Calculated properties

According to PET-MAD-S 1.6 (machine-learned potential), rhombohedral MgIrAs₂ (R3m) has a volume per atom of 23.4 Å3/atom.
At the PET-OMat-S (machine-learned potential) level, TaRuRhCo (Pmmm) (at 2.5 GPa) shows a volume per atom of 13.8 Å3/atom.